Calculations on trigonal WMoAl$_{10}$ (P312) (at 8 GPa) with MS2 yield an average DOS within approximately ±0.4 eV of the Fermi level of 0.165 states/eV per atom.

Calculations on monoclinic KH$_{2}$PO$_{3}$Te (Cm) with GGA-PBEsol (remark: without LO-TO splitting) yield a highest Γ-point phonon frequency of 2276 1/cm.